| Formula | Space group | System | Functional | Remark | Magnetic moment [μB per atom] |
|---|---|---|---|---|---|
| Li$_{2}$IrFeO$_{4}$ | R$\bar{3}$m | - | PBE | doubtful: the run may have ended in a false, metastable or unconverged electronic or spin state | 0.25 |
| RhCoAl$_{2}$ | P4/mmm | - | PBE | - | 0.06 |
| Ni$_{2}$PtPd | C2/m | -3% biaxial strain in the (001) plane | PBEsol | - | 0.50 |
| FeTaO$_{4}$ | F222 | - | PBE+U | - | 0.00 |